Computed values

When interstitial Al in Mo3Al (Pm-3n) is calculated with r2SCAN + dilute-defect thermodynamics (remark: not checked against measurements; a host atom left its site as it relaxed; may not be converged with the cell's size), the effective formation energy at low temperature (stoichiometric crystal) is 7.28 eV.